Calculated properties

According to B2GP-PLYP-D3(BJ)//ωB97X-D3(BJ), the gas-phase dissociative ionization e⁻ + InHMe → InMe + H⁺ + 2 e⁻ (remark: not checked against measurements) has a 0 K thermochemical threshold energy of 14.82 eV.